Calculated properties

At the HSEsol level, GeSi6C in No. 160 (+0.8% axial strain in the [1-100] direction) shows an energy relative to the unstrained cell of 0.592 meV/atom and a uniaxial stress, positive in tension of 1.351 GPa. According to PET-OMAD-S+D3(BJ) (machine-learned potential), GaAlTeS in P3m1 (-1.6% biaxial strain in the (0001) plane) has an energy relative to the unstrained cell of 3.954 meV/atom and a mean in-plane stress, positive in tension of -1.732 GPa. At the GGA-PBEsol level, IrPS in No. 198 (+3.6% [001] uniaxial strain, lateral dimensions fixed) shows an energy relative to the unstrained cell of 25.66 meV/atom and a uniaxial stress, positive in tension of 14.66 GPa. At the PET-MAD-S 1.6 (machine-learned potential) level, zircon-type LuVO4 (+2% [110] uniaxial strain, lateral dimensions fixed) shows an energy relative to the unstrained cell of 2.758 meV/atom and a uniaxial stress, positive in tension of 3.352 GPa. According to r²SCAN, LiNbO3-type ZnSnO3 in No. 161 (+1.5% axial strain in the [0001] direction) has an energy relative to the unstrained cell of 1.623 meV/atom and a uniaxial stress, positive in tension of 3.096 GPa. At the PET-MAD-S 1.6+D3(BJ) (machine-learned potential) level, 3R-WS2 (-1.2% biaxial strain parallel to (0001)) shows an energy relative to the unstrained cell of 5.722 meV/atom and a mean in-plane stress, positive in tension of -4.173 GPa. According to PET-MAD-S 1.6+D3(BJ) (machine-learned potential), SrIn2O4 in Pnma (-2% biaxial strain in the (010) plane) has an energy relative to the unstrained cell of 8.806 meV/atom and a mean in-plane stress, positive in tension of -5.399 GPa. At the r²SCAN+D3(BJ)-ATM level, Si5C3 in No. 160 (+2% axial strain in the [0001] direction) (remark: doubtful) shows an energy relative to the unstrained cell of 6.785 meV/atom.